Computed values

## RuMgF<sub>6</sub> (space group R-3)
r²SCAN shifted to the HSE06 gap results
RI at 589 nm (polarization ⊥ c): 1.64
refractive index along the c axis at 589 nm: 1.66

## ReCuCl<sub>6</sub> (space group C2/m)
r²SCAN+rVV10 results
Cu 3d orbital occupancy per atom: 9.4
copper 3d band centre (filled states only, Fermi level at zero): -2.55 eV
Re 5d orbital occupancy per atom: 5.0
rhenium 5d band centre (filled states only, Fermi level at zero): -3.53 eV
Cl 3p orbital occupancy per atom: 5.3
chlorine 3p band centre (filled states only, Fermi level at zero): -3.32 eV

## GaCo<sub>2</sub>Ta<sub>2</sub>Sb (space group I-42d)
r²SCAN results
effective mass of electrons: 1.40 m₀

## WVO<sub>4</sub> (space group Pna2<sub>1</sub>)
r²SCAN+U results
volume: 11 Å3/atom

## CuC<sub>2</sub>S<sub>2</sub>O<sub>6</sub>F<sub>6</sub> (Cu(OTf)2) (space group P-1)
r²SCAN+rVV10 results
mean atomic spin moment of copper including its induced spin density: 1 μB

## CaTeO<sub>4</sub> (calcium tellurate) (space group P2/c)
r²SCAN results
n-type DOS effective mass: 0.55 m₀
CB effective density of states at 300 K: 1e+19 cm^-3
E<sub>CB2</sub> − E<sub>CB1</sub>: 1.89 eV
valence-band hole effective mass: 3.8 m₀
m*<sub>DOS</sub>,h: 4.1 m₀
N<sub>V</sub> (300 K): 2.1e+20 cm^-3

## Cd<sub>2</sub>B<sub>2</sub>O<sub>5</sub> (cadmium pyroborate) (space group P-1)
GW (G0W0@r²SCAN) results
calculated smallest valence-to-conduction band separation at the same k-point: 5.15 eV
spectral weight of the quasiparticle peak at the VBM: 0.78
quasi-particle pole strength at the conduction band bottom: 0.85
calculated band gap with SOC: 5.12 eV
calculated E<sub>g</sub>^dir (with SOC): 5.15 eV

## C<sub>18</sub>H<sub>14</sub>Cl<sub>2</sub>N<sub>2</sub>O<sub>2</sub> (space group P-1)
r²SCAN+rVV10 shifted to the HSE06 gap results
principal refractive index at 589 nm (45° from a): 1.66
refractive index n for 589 nm light polarised at 21° to the c axis: 1.92
n (λ = 589 nm, E at 34° to b): 2.01